compound; space group; case; theory; remark; result
InGaS2; P21/m; -; PET-OMAD-S (machine-learned potential); -; frequency of the lowest Γ-point optical mode (negative values denote imaginary frequencies) 39.93 cm-1
trigonal Pt2Au; P-3m1, #164; -; hybrid DFT (HSE06); doubtful: it includes the strain energy of another functional's geometry; formation energy 0.03 eV atom⁻¹
orthorhombic Rh3CuZn2; Cmmm, #65; (010) face, thickness t = 6.3 Å; DFT (r2SCAN); -; D(E) averaged from about 0.2 eV below to about 0.2 eV above EF 1.024 states/eV per atom
rhombohedral In3Al2N4As; R3m, #160; -; DFT (r2SCAN); -; D(E) averaged from about 0.2 eV below to about 0.2 eV above EF 0.054 states/eV per atom
orthorhombic YbAgIn2; Cmcm, #63; -; r²SCAN+SOC; -; cell volume per atom 23.4 Å^3/atom
AuCu2GaTe4; I-42m; neutral Ga interstitial, 32-atom cell, from the pure elements; hybrid DFT (HSE06); doubtful: it includes the strain energy of another functional's geometry; formation enthalpy -0.85 eV
tetragonal Ca2La2Ru; P4/mmm, #123; neutral missing Ca atom (12-fold site), simulation box of 30 atoms; SOGGA; -; D(E) averaged from about 0.4 eV below to about 0.4 eV above EF 1.006 states/eV per atom
Sr2Bi2O2Te3; C2/m; (010) surface, 8.5 Å film; WC; -; ionization potential (IP) 4.21 eV
monoclinic CdSnO3; P2_1/m, #11; -; DFT (PBEsol); -; electron effective mass 0.19 m_e
Nb9Mo7; Pm-3m; -; r²SCAN+SOC; -; D(E) averaged from about 0.4 eV below to about 0.4 eV above EF 0.750 states/eV per atom
triclinic H8Mn4P4SO19; P1, #1; -; PBEsol+DMFT; not the ground state; "maximum dynamically screened moment of a d shell in the paramagnetic state 3.998 μ_B; max. instantaneous d moment 4.082 μ_B"
cubic Li3SrNb4O12; Im-3, #204; neutral missing O atom, simulation box of 40 atoms; DFT (PBEsol); -; D(E) averaged from about 0.4 eV below to about 0.4 eV above EF 0.218 states/eV per atom